Calculated properties

GaI4Na3 in I4/mmm, #139, (100) facet, 9.6 Å film
functional: HSE
surface energy γ: 0.09 J/m²

Ca3H2Pb in Cmcm, #63, (110) facet, 6.9 Å film
functional: BEEF-vdW
workfunction: 3.14 eV

Hf3O12Sr4Zr in P-1, #2, nitrogen at the oxygen position (NO) (site 6 of 6), 1 in 24
functional: MACE-MPA-0 (machine-learned potential)
energy of substitution: 4.89 eV

BPd6Y2 in Fm-3m, #225, neutral yttrium vacancy (VY), 36-atom cell, from the pure elements
functional: GGA-PBEsol
defect formation energy: 2.91 eV

TiSi3C4 in Cm, (010) surface, 4.7 Å film
functional: PET-OMat-S+D3(BJ) (machine-learned potential)
surface energy γ: 2.57 J/m²

Ni6ScSi6 in P-31m, #162, manganese at the nickel position (MnNi), 1 in 18
functional: HSE
density of states N(E) averaged over approximately E_F ± 0.4 eV: 0.346 states/eV per atom

CoCu3In6 in P3m1, #156, neutral interstitial copper (Cu_i), 30-atom cell
functional: HSE
density of states N(E) averaged over approximately E_F ± 0.4 eV: 0.245 states/eV per atom

HfN4TaZr2 in P3m1, #156, neutral zirconium vacancy (VZr) (site 2 of 2), 32-atom cell, from the pure elements
functional: mBEEF
remark: doubtful: it includes the strain energy of another functional's geometry
defect formation energy: 3.27 eV

Mn2SiW in Fm-3m, #225, (110) facet, 10.1 Å film
functional: r²SCAN
remark: doubtful: it includes the strain energy of another functional's geometry
surface energy γ: 2.58 J/m²

infinite-layer LaNiO2, silver at the nickel position (AgNi), 1 in 8
functional: HSE
total magnetic moment per cell: 6.904 μB
highest spin magnetic moment among all atomic sites: 1.264 μB

AgAlCdHgTe4 in I-4, #82
functional: PET-MAD-S 1.6+D3(BJ) (machine-learned potential)
ΔH_f: -0.39 eV per atom

TiSe in Pnma, (110) surface, 7.5 Å film
functional: r2SCAN+SOC
E_vac − E_VBM: 3.87 eV

ScPtPdZn in I-4m2
functional: OFR2
density of states N(E) averaged over approximately E_F ± 0.4 eV: 0.408 states/eV per atom

AuCuLa2, (110) slab, about 8 Å thick (on the ordered crystal's own axes)
functional: GGA-PBEsol
density of states N(E) averaged over approximately E_F ± 0.2 eV: 0.971 states/eV per atom

AgCuMg3RhY3 in P3, #143, neutral nitrogen in an interstitial position (N_i), 27-atom cell
functional: r²SCAN
density of states N(E) averaged over approximately E_F ± 0.4 eV: 0.647 states/eV per atom

NiPb3Y5 in P63/mcm, #193, neutral yttrium-on-nickel antisite defect (YNi), 36-atom cell
functional: HSE
density of states N(E) averaged over approximately E_F ± 0.4 eV: 0.606 states/eV per atom